{"formula": "PdRh3Ni4As2P2", "sg": "I4mm", "xc": "r²SCAN", "density of states N(E) averaged over approximately E_F ± 0.4 eV [states/eV per atom]": 0.339, "shear modulus (VRH average) [GPa]": 67.49, "Hill Young's modulus E_H [GPa]": 182.5, "largest normal-mode wavenumber at the simulation cell's Brillouin-zone center [cm-1]": 431.9, "enthalpy of mixing ΔH_mix from the P4mm end members Rh2Ni2AsP and Pd2Ni2AsP [meV atom⁻¹]": 1.288, "ν_VRH": 0.352}
{"formula": "intermetallic Ti2Pd5", "sg": "#2", "case": "neutral Pd monovacancy (next to 8 Pd and 4 Ti), periodic cell with 28 atoms", "xc": "r²SCAN", "density of states N(E) averaged over approximately E_F ± 0.4 eV [states/eV per atom]": 0.689}
{"formula": "intermetallic AuIn2", "sg": "#140", "xc": "SG4", "remark": "doubtful", "density of states N(E) averaged over approximately E_F ± 0.4 eV [states/eV per atom]": 0.327}
{"formula": "intermetallic Mg2CoAl3", "sg": "#194", "xc": "r²SCAN", "density of states N(E) averaged over approximately E_F ± 0.4 eV [states/eV per atom]": 0.486}
{"formula": "Zr6BI12", "sg": "R-3", "case": "Pb substituting for Zr, 1 in 12", "xc": "PBEsol", "remark": "doubtful: the average over energy may be far from the value at the Fermi level itself, and can even change the other way", "density of states N(E) averaged over approximately E_F ± 0.4 eV [states/eV per atom]": 0.141}
{"formula": "barium gold germanide (Ba2Au5Ge3)", "sg": "#115", "case": "neutral Au monovacancy (site 4 of 4), periodic cell with 30 atoms", "xc": "HSE12s", "density of states N(E) averaged over approximately E_F ± 0.4 eV [states/eV per atom]": 0.304}
{"formula": "magnesium lanthanum bismuth oxide (Mg2La2Bi2O)", "sg": "#139", "xc": "HSE06", "density of states N(E) averaged over approximately E_F ± 0.4 eV [states/eV per atom]": 0.371}
{"formula": "iron gallium phosphide (Fe5GaP)", "sg": "#123", "xc": "OFR2", "density of states N(E) averaged over approximately E_F ± 0.4 eV [states/eV per atom]": 0.649, "spin polarization near E_F [%]": -62.04, "maximum site-projected spin moment [Bohr magnetons]": 2.355}